First-principles data

| formula | space group | theory | spectral reflectance R(λ) at 450 nm [%] | spectral reflectance R(λ) at 550 nm [%] | spectral reflectance R(λ) at 633 nm [%] | spectral reflectance R(λ) at 650 nm [%] |
|---|---|---|---|---|---|---|
| AgAs₂CuSr | P4/nmm | r²SCAN | 41 | 35 | 25 | 32 |
| Zr2NbIn | P4/mmm | r²SCAN | 55 | 49 | 47 | 48 |